Computed values

## Pt1 Si1 V1 (P-62m, hexagonal)
PET-OMat-S (machine-learned potential) results
remark: not the ground state
V/N: 14 Å^3/atom